Computed values

| compound | symmetry | theory | electron-phonon resistivity at 300 K [μΩ cm] |
|---|---|---|---|
| WNi3 | P63/mmc | PBEsol | 35 |
| Ti5Ge | Cmmm, no. 65 | r2SCAN | 71 |